face-centered cubic Au(111)/orthorhombic GeSe(100) interface; r²SCAN+rVV10 with HSE06 band edges (remark: this method failed a lab check: a barrier's change between two metals on one substrate); electron barrier: 0.814 eV; hole barrier: 0.517 eV
hexagonal Tm(0001)/tetragonal ZnF2(100) interface; r²SCAN+rVV10 with HSE06 band edges (remark: this method failed a lab check: a barrier's change between two metals on one substrate; 4f levels left out); electron barrier: 0.536 eV; hole barrier: 5.62 eV